DFT results

r2SCAN predicts that monoclinic Y$_{6}$CTe$_{3}$S$_{2}$ (#12) has a spectral position of the reflectivity minimum of 420 nm and a minimum reflectance of the dip of 24 %.
r2SCAN predicts that CaY3Se4 (I4/mmm) has a spectral position of the reflectivity minimum of 440 nm and a minimum reflectance of the dip of 6 %.
r2SCAN predicts that tetragonal Sn$_{6}$GaIn (#123) has a spectral position of the reflectivity minimum of 690 nm and a minimum reflectance of the dip of 82 %.
r2SCAN predicts that tetragonal InZnPt$_{2}$ (#139) has a spectral position of the reflectivity minimum of 540 nm and a minimum reflectance of the dip of 41 %.
r2SCAN gives Zr5TiIn4 (P4/mmm) a spectral position of the reflectivity minimum of 460 nm and a minimum reflectance of the dip of 45 %.
r2SCAN gives orthorhombic Pd$_{3}$Ti$_{2}$ (#63) a spectral position of the reflectivity minimum of 720 nm and a minimum reflectance of the dip of 45 %.
r2SCAN gives monoclinic Ru$_{3}$La$_{2}$B$_{5}$ (#5) a spectral position of the reflectivity minimum of 410 nm and a minimum reflectance of the dip of 44 %.
r2SCAN+U gives cubic quadruple perovskite Mn$_{7}$PbO$_{12}$ a spectral position of the reflectivity minimum of 470 nm and a minimum reflectance of the dip of 14 %.
r2SCAN predicts that tetragonal In$_{2}$ScLa (#123) has a spectral position of the reflectivity minimum of 700 nm and a minimum reflectance of the dip of 57 %.
r2SCAN gives Zr2Ni2Ga (P4/mbm) a spectral position of the reflectivity minimum of 630 nm and a minimum reflectance of the dip of 51 %.
r2SCAN gives tetragonal TiCu$_{2}$Sb (#123) a spectral position of the reflectivity minimum of 540 nm and a minimum reflectance of the dip of 43 %.
r2SCAN predicts that cubic NiSrP (#198) has a spectral position of the reflectivity minimum of 580 nm and a minimum reflectance of the dip of 37 %.